DFT results

We ran rev-vdW-DF2 on the reaction Ti(CH2)* → Ti* + CH2* on Si/Ti-terminated C54-TiSi2(131) (axes a < b < c) and found that its Ti-C distance in the transition state (breaking bond) is 2.95 Å, its magnitude of the transition state's imaginary frequency (rigid slab) is 25 cm-1, its net Bader charge on the adsorbate in the transition state is -0.42 e and its zero-point correction to the forward barrier is -0.03 eV.